Computed values

crystal; case; theory; remark; ΔE_rxn (separated reactants → adsorbed products) [eV]
clean platinum (111) surface; "reaction [C2H3O2]* + MoCl5 → Cl* + [C2H3O2]MoCl4* at a full inhibitor layer of acetic acid (bound by AcOH → C2H3O2* + ½ H2; 7.2 per nm²), less one molecule per cell,, 1.67 nm² cell"; optB88-vdW//r2SCAN+rVV10; "not checked against measurements; a product has no bond to the surface, and might desorb"; -1.63